| Crystal | Symmetry | System | Functional | Remark | Result |
|---|---|---|---|---|---|
| Ir5B4 | P63/mmc | +1% biaxial strain in the (0001) plane | PET-OMAD-S (machine-learned potential) | - | ΔE vs. the undeformed cell 1.702 meV per atom; average of the two in-plane principal stresses (tension taken as positive) 2.428 GPa |
| Pt3TeSSe4 | - | 2D form, uniaxial ε = -0.8% along the shortest lattice translation | PBEsol | - | ΔE vs. the undeformed cell 0.564 meV per atom; 2D uniaxial stress σ (positive in tension) -0.543 N/m |
| Ti3CN2 | #164 | +1.5% (0001) biaxial strain, out-of-plane dimension fixed | CHGNet 0.3.0 (machine-learned potential) | - | ΔE vs. the undeformed cell 8.671 meV per atom; average of the two in-plane principal stresses (tension taken as positive) 8.873 GPa |
| GeSc2Se2Te2 | #119 | (001) in-plane biaxial strain of -3.6% | PET-OMat-S (machine-learned potential) | - | ΔE vs. the undeformed cell 34.11 meV per atom; average of the two in-plane principal stresses (tension taken as positive) -6.291 GPa |
| PbSnSeTe | #11 | (100) in-plane biaxial strain of -2.4% | LDA | doubtful | ΔE vs. the undeformed cell 11.32 meV per atom |
| tin carbide | #186 | (0001) in-plane biaxial strain of +1% | SevenNet-0 (machine-learned potential) | - | ΔE vs. the undeformed cell 3.353 meV per atom; average of the two in-plane principal stresses (tension taken as positive) 3.225 GPa |
| AlGaCu2O4 | #12 | (001) in-plane biaxial strain of -1.5% | PET-OMat-S (machine-learned potential) | - | ΔE vs. the undeformed cell 5.856 meV per atom; average of the two in-plane principal stresses (tension taken as positive) -5.709 GPa |
| ordered W0.5Mo0.5N | #164 | -1.5% uniaxial strain parallel to [0001] | PET-OMat-S (machine-learned potential) | - | ΔE vs. the undeformed cell 4.070 meV per atom; uniaxial tensile stress (negative in compression) -8.942 GPa |
| BaSr2Ti3O9 | Cmmm | +1% biaxial strain in the (001) plane | MACE-MPA-0 (machine-learned potential) | - | ΔE vs. the undeformed cell 2.533 meV per atom; average of the two in-plane principal stresses (tension taken as positive) 3.173 GPa |
| V4CuCaO12 | #2 | (001) in-plane biaxial strain of +1.5% | PET-OMat-S (machine-learned potential) | - | ΔE vs. the undeformed cell 1.387 meV per atom; average of the two in-plane principal stresses (tension taken as positive) 1.005 GPa |
| ordered Si0.5Sn0.5 | #160 | sheared by +1.8% between the [1-100] and [11-20] axes | GFN1-xTB (tight binding) | - | ΔE vs. the undeformed cell 0.508 meV per atom; tangential stress 0.346 GPa |
| TaSnS2 | P63/mmc | +2% biaxial strain in the (0001) plane, other dimensions held | PET-MAD-S 1.6 (machine-learned potential) | - | ΔE vs. the undeformed cell 10.00 meV per atom; average of the two in-plane principal stresses (tension taken as positive) 3.688 GPa |
| ordered InP0.2As0.8 | #8 | (001) in-plane biaxial strain of -1.5% | GFN1-xTB (tight binding) | - | ΔE vs. the undeformed cell 2.438 meV per atom; average of the two in-plane principal stresses (tension taken as positive) -0.939 GPa |
| ordered Si0.25Ge0.75 | #156 | +1.5% (0001) biaxial strain, out-of-plane dimension fixed | LDA | - | ΔE vs. the undeformed cell 5.943 meV per atom; average of the two in-plane principal stresses (tension taken as positive) 2.843 GPa |
| B6AlSb7 | #8 | -1.2% uniaxial strain parallel to [100] | PET-OMAD-S+D3(BJ) (machine-learned potential) | - | ΔE vs. the undeformed cell 1.030 meV per atom; uniaxial tensile stress (negative in compression) -1.493 GPa |
| MgCdZn2O4 | Pm | +1.6% biaxial strain in the (001) plane | SevenNet-l3i5 (machine-learned potential) | - | ΔE vs. the undeformed cell 3.122 meV per atom; average of the two in-plane principal stresses (tension taken as positive) 2.335 GPa |
| ordered Ga0.75Al0.25As | #156 | +1.2% uniaxial strain parallel to [0001] | SevenNet-0+D3(BJ) (machine-learned potential) | - | ΔE vs. the undeformed cell 1.028 meV per atom; uniaxial tensile stress (negative in compression) 1.200 GPa |
| K2Sb2Al2O7 | #164 | sheared by +1.2% between the [1-100] and [0001] axes | r2SCAN+D3(BJ)-ATM | - | ΔE vs. the undeformed cell 0.102 meV per atom; tangential stress 0.162 GPa |
| boron nitride | #42 | -1.2% uniaxial strain parallel to [100] | LDA (VWN) | doubtful: it includes the strain energy of another functional's geometry | ΔE vs. the undeformed cell -1.610 meV per atom |
| Hf2Sn2S7Se | Cm | +3% uniaxial strain along [001], other dimensions held | SevenNet-l3i5 (machine-learned potential) | - | ΔE vs. the undeformed cell 4.098 meV per atom; uniaxial tensile stress (negative in compression) 1.716 GPa |
| Mo2WHfN4 | #10 | sheared by +3% between the [010] and [100] axes | PET-OMat-S (machine-learned potential) | - | ΔE vs. the undeformed cell 4.158 meV per atom; tangential stress 4.244 GPa |
| PbHfBa2O6 | #123 | (001) in-plane biaxial strain of +3% | PET-MAD-S 1.6+D3(BJ) (machine-learned potential) | - | ΔE vs. the undeformed cell 24.79 meV per atom; average of the two in-plane principal stresses (tension taken as positive) 8.201 GPa |
| Zn2HfSnO6 | P21/c | -3% biaxial strain in the (010) plane | PBEsol | - | ΔE vs. the undeformed cell 21.45 meV per atom; average of the two in-plane principal stresses (tension taken as positive) -10.33 GPa |
| NbTiGeSi3 | #5 | +1% uniaxial strain parallel to [100] | r2SCAN | doubtful: it includes the strain energy of another functional's geometry | ΔE vs. the undeformed cell -0.342 meV per atom |
| titanium orthosilicate | #3 | -1.5% uniaxial strain parallel to [001] | r2SCAN+D3(BJ) | - | ΔE vs. the undeformed cell 0.529 meV per atom; uniaxial tensile stress (negative in compression) -0.744 GPa |
| Hf3S4Se2 | - | 2D form, ε_yy = +1%, other strain components zero, y in-plane and ⊥ shortest lattice vector | SevenNet-0 (machine-learned potential) | - | ΔE vs. the undeformed cell 0.737 meV per atom; 2D uniaxial stress σ (positive in tension) 0.599 N/m |
| Al2NCl | - | 2D form, +1.5% equibiaxial in-plane strain | PBE | - | ΔE vs. the undeformed cell 2.619 meV per atom; avg. in-plane σ_2D (tension > 0) 0.820 N/m |
| W2Mo2Se7Te | Pm | -2% biaxial strain in the (001) plane | PBE+D3(BJ) | - | ΔE vs. the undeformed cell 11.66 meV per atom; average of the two in-plane principal stresses (tension taken as positive) -4.643 GPa |
| buetschliite (CaK2C2O6) | - | (10-10) in-plane biaxial strain of -1% | PBEsol | - | ΔE vs. the undeformed cell 1.066 meV per atom; average of the two in-plane principal stresses (tension taken as positive) -0.988 GPa |
| IrPtSi2 | P21/m | +1.5% biaxial strain in the (001) plane | PET-OMAD-S (machine-learned potential) | - | ΔE vs. the undeformed cell 6.678 meV per atom; average of the two in-plane principal stresses (tension taken as positive) 4.728 GPa |
| AlGa6P3As4 | #160 | (0001) in-plane biaxial strain of -1% | SevenNet-l3i5 (machine-learned potential) | - | ΔE vs. the undeformed cell 1.972 meV per atom; average of the two in-plane principal stresses (tension taken as positive) -1.428 GPa |
| cesium dihydrogen phosphate | #11 | -3% uniaxial strain parallel to [001] | AM05 | - | ΔE vs. the undeformed cell 1.223 meV per atom; uniaxial tensile stress (negative in compression) -0.951 GPa |